Calculated properties

crystal	space group	system	method	E_ads of OH (HSE06+D4) [eV]
ZnO	F-43m	(110) surface	the study of adsorption in HSE06+D4 (starting from r2SCAN's structures)	1.58